Simulation summary

r2SCAN meta-GGA gives Cd4SSeTe2 (space group Pm) an electron effective mass m* of 0.11 m₀.
CHGNet 0.3.0 (machine-learned potential) predicts that the hafnium vanadium oxide Hf11VO24 (space group Pmm2) has a minimum optical phonon frequency ω_min at the Γ point (imaginary modes negative) of -46.54 cm⁻¹.
r2SCAN meta-GGA predicts that CaB2MnO6 (space group R-3) has a magnetic moment of 0.30 μB/atom.
MACE-MPA-0 (machine-learned potential) predicts that Li2Pd3SN8 (space group R-3m) has a volume of 10.5 Å³/atom.
r2SCAN meta-GGA predicts that the hafnium tungsten oxide HfWO5 (space group Pmm2) (+1% biaxial strain in the (001) plane) has a computed Eg (direct) of 0.529 eV.
GGA-PBEsol predicts that the potassium lanthanum titanium oxide KLaTi2O6 (space group Amm2) (+0.5% biaxial strain in the (001) plane) (remark: without LO-TO splitting) has a highest optical phonon frequency at Γ of 720 cm⁻¹.
GGA-PBE predicts that the zirconium iron arsenide Zr5Fe4As4 (space group R3m) has a volume of 17.2 Å³/atom.
PBE+U gives the strontium manganese thallium oxide Sr4Mn2TlO9 (space group Fmm2) a unit cell dimension a of 5.464 Å, a cell parameter along the b axis of 29.88 Å and a c of 5.504 Å.
DFT-LDA predicts that Li2TaNbO6 (space group R3) has a computed band gap Eg of 3.45 eV.
DFT-LDA gives Ca4CI4 (space group I4/mmm) a ΔEf of -1.37 eV atom⁻¹.
GGA-PBE gives In3AlGa2N6 (space group P31m) a reciprocal of the direction-averaged inverse hole effective mass of 0.285 m₀.
PET-OMat-S (machine-learned potential) gives the magnesium osmium oxide MgOsO3 (space group R-3) (remark: without LO-TO splitting) a highest optical phonon frequency at Γ of 714 cm⁻¹.
GGA-PBE gives In6Ga2Te7S (space group Amm2) (-2% uniaxial strain along [100]) a strain-induced change in total energy of 2.010 meV atom⁻¹ and a uniaxial stress σ (positive in tension) of -0.983 GPa.
r2SCAN meta-GGA predicts that intermetallic CrFeRh2 (space group I4/mmm) has a density of electronic states g(E) within roughly 0.4 eV on either side of the Fermi level of 1.089 states/eV per atom, an electron spin polarization in an energy window around EF of 7.56 % and a maximum atom-resolved spin moment of 2.997 μ_B.
MACE-MPA-0 (machine-learned potential) gives the molybdenum tungsten chromium nitride MoWCrN3 (space group P3m1) a B0 of 381 GPa.
rSCAN gives a nanosheet of molybdenum trioxide (MoO3) (+0.75% biaxial strain in its plane) an electron affinity (EA) of 6.91 eV.
GGA-PBE predicts that the indium copper oxide InCu7O4 (space group P2/m) (+1.5% biaxial strain in the (100) plane) has a strain-induced change in total energy of 0.935 meV atom⁻¹ and an average in-plane stress (tensile positive) of 0.773 GPa.
PET-OMat-S (machine-learned potential) predicts that Heusler LaCu2In (-1.5% uniaxial strain along [111]) has a minimum optical phonon frequency ω_min at the Γ point (imaginary modes negative) of 73.77 cm⁻¹.
WC gives the zirconium tantalum vanadium nitride ZrTa2VN4 (space group Cmmm) (at 3 GPa) a density of electronic states g(E) within roughly 0.2 eV on either side of the Fermi level of 0.464 states/eV per atom and an electron spin polarization in an energy window around EF of 4.25 %.
GGA-PBEsol predicts that SiZrO4 (space group Cmmm) (at 3 GPa) has a crystal density of 4.988 g/cm^3, an average distance from each atom to its closest neighbor of 1.849 Å and a shortest Zr nearest-neighbor distance of 2.038 Å. In the lab, SiZrO4 (phase not stated) at ambient pressure shows a density of 4.56 g/cm³ (tetragonal).
PET-OMat-S (machine-learned potential) gives SiSn (space group P63/mmc) a relative energy vs. the P-3m1 polymorph of 142.7 meV atom⁻¹.
PBE+D3(BJ) gives Ag2MnSiO4 (space group P-3m1) a unit cell dimension a of 2.763 Å, a c of 15.50 Å, a crystal density of 5.878 g/cm^3, an average distance from each atom to its closest neighbor of 2.049 Å, a minimum distance from Si to its nearest neighbors of 1.828 Å and a d_max from Si to its first coordination shell of 1.828 Å.
DFT-LDA gives the calcium titanium sulfide CaTi2S4 (space group Imma) (remark: doubtful: it includes the strain energy of another functional's geometry) a relative energy vs. the P2/m polymorph of 239.0 meV atom⁻¹.
r2SCAN meta-GGA gives Ge5Si7 (space group P3m1) a B0 of 86 GPa.